Calculated properties

Calculations on Sc on Ce's site in ceria (CeO2) [Fm-3m] (net spin 1 μB at charge 0 and 0 μB at charge -1) with HISS yield a generalised configuration coordinate offset ΔQ between the 0 and -1 charge states of 4.09 amu^½ Å and a largest atomic displacement between the 0 and -1 charge states of 0.34 Å.

With rev-vdW-DF2//r2SCAN+rVV10, we obtain for the reaction Pt(MeCp)Me3 → Pt(MeCp)Me2* + Me* (dissociative adsorption) on bare Cu(111) surface (0.88 nm² cell) (remark: r2SCAN+rVV10 missed its lab check on barriers; a higher saddle may lie on the way; crowded by its periodic images) an activation barrier relative to the adsorbed state of 0.14 eV, a saddle-point energy relative to the separated reactants of -0.20 eV and an overall energy barrier (largest rise from any state to a later one) of 0.14 eV.

Calculations on Al(N(CH3)2)3 adsorbed on Al/Sc-terminated Al3Sc(111) precovered with 7.9 Br per nm² (2.03 nm² cell) with optB88-vdW//rev-vdW-DF2 (remark: the same calculation in rev-vdW-DF2 missed its lab check on clean surfaces) yield an E_ads (negative if bound) of -0.97 eV.

Calculations on aqueous cleavage of the Si-O bond in Si(OH)3-OH by H2O with help from NH3 (3 further explicit waters, etchant at 1 mol/L, associative path) with PBE0-D3(BJ)/SMD//B3LYP-D4 (remark: this method missed its lab check; the change with temperature is unreliable) yield a log10 of the per-bond transition state theory rate in s⁻¹ at 80 °C in 1 M etchant of 1.8.